Computed values

Formula; System; Functional; Remark; Smallest eigenvalue of the on-site force-constant matrix of O [eV/Å²]; on-site force constant of O along the intermediate principal axis [eV/Å²]; on-site IFC of O (stiffest axis) [eV/Å²]
zinc blende Ge0.5Si0.5; oxygen substitutional on germanium (OGe), charge state -1, 1 unpaired e⁻, O relaxed off-site like an interstitial next to a vacancy, ordered model; HSE06; from a small supercell, whose images affect the defect strongly; 2.5; 5.0; 38.5